## Ag7Cu (space group R-3m), -3% biaxial strain in the (0001) plane
DFT (LDA) results
DOS within ~0.2 eV of E_F: 0.259 states/eV per atom

## Fe7Co (space group Pmmm)
DFT (LDA) results
DOS within ~0.2 eV of E_F: 0.919 states/eV per atom
spin polarization near E_F: 27.30 %
highest spin magnetic moment among all atomic sites: 2.493 μB

## BaLa2Co (space group R-3m)
AM05 results
DOS within ~0.2 eV of E_F: 0.906 states/eV per atom
average Fermi velocity: 3.118 10⁵ m/s

## NiSi2P3 (space group Imm2), -3% uniaxial strain along [001]
rMS-RPBEl results
DOS within ~0.2 eV of E_F: 0.262 states/eV per atom

## Mo2CrRuN4 (space group P-3m1)
BLYP results
DOS within ~0.2 eV of E_F: 0.797 states/eV per atom

## AuAlTi2O6 (space group P4/mmm), at 3 GPa
DFT-PBEsol results
remark: doubtful: the average over energy may be far from the value at the Fermi level itself, and can even change the other way
DOS within ~0.2 eV of E_F: 0.222 states/eV per atom

## LaNiAs2 (space group P4/nmm), +2% biaxial strain in the (001) plane, other dimensions held
HISS+SOC results
DOS within ~0.2 eV of E_F: 0.353 states/eV per atom
strain energy E_s: 10.87 meV/atom
average in-plane stress (tensile positive): 4.004 GPa

## Sc4CoPt2Pd (space group R-3m)
DFT-PBEsol results
DOS within ~0.2 eV of E_F: 0.620 states/eV per atom

## KTcCl6 (space group R-3m), +1.12% shear strain between [1-100] and [11-20]
GAM results
DOS within ~0.2 eV of E_F: 1.409 states/eV per atom

## BaSrRh2O6 (space group P3m1)
mBEEF results
DOS within ~0.2 eV of E_F: 0.603 states/eV per atom

## CaZnBiSb (space group I4/mmm), +1% biaxial strain in the (100) plane
DFT (r2SCAN) results
DOS within ~0.2 eV of E_F: 0.123 states/eV per atom
strain energy E_s: 1.156 meV/atom
average in-plane stress (tensile positive): 0.677 GPa

## La2Cd2Ge (space group Cmcm)
DFT-PBEsol results
DOS within ~0.2 eV of E_F: 0.927 states/eV per atom

## PtPdHgIn (space group Pmmm), at 16 GPa
WC results
DOS within ~0.2 eV of E_F: 0.409 states/eV per atom
average Fermi velocity: 6.968 10⁵ m/s

## Ta3Cu5 (space group Cmmm)
DFT-PBEsol results
DOS within ~0.2 eV of E_F: 0.789 states/eV per atom

## CaO4 (space group C2/c)
LAK results
DOS within ~0.2 eV of E_F: 0.808 states/eV per atom

## Nb4TaC5 (space group I4/m)
DFT (LDA) results
DOS within ~0.2 eV of E_F: 0.366 states/eV per atom